Calculated properties

r2SCAN+U predicts that NbCr<sub>2</sub>MnO<sub>8</sub> [No. 65] has a hole mass (along c) of 0.97 m_e, a hole mass (along a) of 5.7 m_e and a hole mass (along b) of 6.2 m_e.
r²SCAN predicts that CrFe3 [Pm-3n] has a nearest neighbours (Fe–Fe) of 2.30 Å and a nearest neighbours (Cr–Fe) of 2.57 Å.
r²SCAN gives AmBS3 [Pna21] a volume of 20.1 Å³ per atom.
r²SCAN predicts that PtNiYLa [No. 38] has a bulk modulus of 82 GPa.
r²SCAN gives Al<sub>2</sub>Ga<sub>2</sub>Mn<sub>3</sub> [No. 12] a mean Bader charge (Mn) of -0.07 e, a mean Bader charge (Ga) of -0.48 e and a mean Bader charge (Al) of 0.59 e.
r2SCAN+rVV10 predicts that C<sub>18</sub>H<sub>12</sub>CuS<sub>12</sub> [No. 2] has a plasma frequency of 0.91 eV, a rms Fermi velocity of 2.51 ×10⁵ m/s, a resistivity times mean free path of 157 ×10⁻¹⁶ Ω m², a lowest plasma frequency of 0.48 eV, a highest plasma frequency of 1.35 eV and a resistivity times mean free path along best axis of 76.5 ×10⁻¹⁶ Ω m².
r²SCAN predicts that ZnIrTa [No. 63] has a nearest neighbours (Zn–Zn) of 2.53 Å and a nearest neighbours (Ta–Ir) of 2.63 Å.
r2SCAN+U predicts that TiPaMnO<sub>6</sub> [No. 15] has a nearest neighbours (Ti–O) of 1.86 Å, a nearest neighbours (Mn–O) of 1.94 Å and a nearest neighbours (Pa–O) of 2.13 Å.
r2SCAN+U gives PuPb<sub>2</sub>RbCl<sub>8</sub> [No. 2] an energy above hull of 59 meV/atom and a density of 4.23 g/cm³.
r²SCAN gives BaAgO2 [P4/mmm] (remark: metallic, and in good metals electrons carry most of the heat) an electronic thermal conductivity by Wiedemann Franz at 300 K (PBEsol) of 37 W/(m K), a bulk over shear modulus of 1.89, a longitudinal sound speed of 4.87 km/s, a transverse sound speed of 2.71 km/s, a mean sound speed of 3.02 km/s, a Debye temperature of 352 K and a minimum lattice thermal conductivity of 0.88 W/(m K).
r²SCAN predicts that Zn<sub>3</sub>Au<sub>4</sub>Y [No. 166] has an interband ε2 (3 eV) of 7.7 and an interband ε2 (5 eV) of 6.1.
r²SCAN gives Al<sub>2</sub>CrW [No. 216] a formation energy of -0.02 eV per atom.